Task: estimate the DFT (PBE) result for TiZrSnSiO8 in P-1 (remark: doubtful: the cell and its end members may not have kept one structure).
Answer: enthalpy of mixing ΔH_mix from the C2/m end members TiSn₂SiO₈ and TiZr₂SiO₈ 12.06 meV/atom